DFT results

Li2PbGeO4 (I-42m) | DFT (r2SCAN) | E_f: -1.88 eV per atom